Computed values

gas-phase dissociation Sc(vinyl)Cl2 → ScCl2 + C2H3 / r2SCAN-D4//ωB97X-D3(BJ) (remark: not checked against measurements) / BDE at 0 K 3.46 eV
α-quartz SiO2 in P3_221, zinc incorporated on the silicon sublattice, most favourable atomic arrangement for each defect charge / r2SCAN (remark: the supercell may bias an open shell's anisotropy; not checked against measurements) / ∂E^f/∂ε_biax, (001) plane, tensile ε > 0, q = -1, E_F = VBM -56 meV/% / rate of change of the formation energy with uniaxial-stress tensile strain along [100], q = -1, Fermi energy at the valence band edge, lowest value over orientations -32 meV/% / max ∂E_form/∂ε for [100] uniaxial stress, tension positive, maximum taken over orientations, charge state q = -1, ε_F = VBM -5 meV/%
3-cation-layer brookite TiO2(001) slab in vacuum, indexed with a = 9.2 Å, b = 5.4 Å, c = 5.1 Å, no adsorbates / PBEsol on r2SCAN+rVV10 geometries (remark: not checked against measurements; these methods wrongly put other TiO2 phases below rutile) / excess energy of the underlying bulk polymorph over bulk rutile (P42/mnm) -41.9 meV per cation
gas-phase reaction P(vinyl)3 → PH(vinyl)2 + C2H2 / transition-state theory on r2SCAN-D4//PBE0-D3(BJ) (remark: not checked against measurements) / lg(k∞/s⁻¹) at T = 200 °C -17.2 / lg(k∞/s⁻¹) at T = 300 °C -11.9 / lg(k∞/s⁻¹) at T = 400 °C -8.1
reaction Cu(acac)* → Cu* + acac* on Cu(111), acac: acetylacetonate / harmonic transition-state theory on rev-vdW-DF2 (remark: this method missed its lab check on barriers) / log10 of the rate constant of the forward reaction in s⁻¹ at 200 °C 5.7 / log10 of the rate constant of the forward reaction in s⁻¹ at 300 °C 6.9 / log10 of the rate constant of the forward reaction in s⁻¹ at 400 °C 7.8 / 300 °C reverse rate constant per site at unit coverages, log10(k/s⁻¹) 11.5
rutile-structured TiO2 with 2 aluminum substituted for titanium and 1 missing oxygen atom per 8 formula units, most energetically favorable configuration examined, (101) film epitaxially constrained to the MoO2 lattice, symmetry P1, ideal rutile parent-cell axes / PBEsol (remark: the same calculation in r2SCAN+rVV10 missed its lab check; the cell is polar, so this may be a frozen ferroelectric's response; r2SCAN+rVV10 missed a lab check of how strain shifts anatase's soft mode; undoped rutile TiO2 comes out much too soft) / soft-mode frequency along the a axis 94 cm⁻¹ / wavenumber of the soft transverse optical phonon polarised along b 94 cm⁻¹ / soft-mode frequency along the c axis 94 cm⁻¹ / soft-mode fraction of the ionic dielectric constant along a 0.15 / soft-mode share of the b-axis lattice permittivity 0.18 / soft-mode share of the c-axis lattice permittivity 0.12
overlayer of P atoms on β-Mo2N(001) (mixed Mo/N termination), simulation cell of 1.08 nm² in the surface plane / rev-vdW-DF2 (remark: not checked against measurements) / integral formation energy per adsorbate at 0.9 nm⁻², PH3(g)/H2(g) references -2.51 eV / integral formation energy per adsorbate at 3.7 nm⁻², PH3(g)/H2(g) references -2.29 eV / integral formation energy per adsorbate at 5.6 nm⁻², PH3(g)/H2(g) references -2.04 eV / integral formation energy per adsorbate at 9.3 nm⁻², PH3(g)/H2(g) references -1.35 eV / integral formation energy per adsorbate at 13.0 nm⁻², PH3(g)/H2(g) references -0.98 eV / integral formation energy per adsorbate at 16.7 nm⁻², PH3(g)/H2(g) references -0.75 eV
Ti in P6_3/mmc, manganese interstitial / r2SCAN (remark: not checked against measurements) / E_sol(Mn) vs. bulk Mn 1.63 eV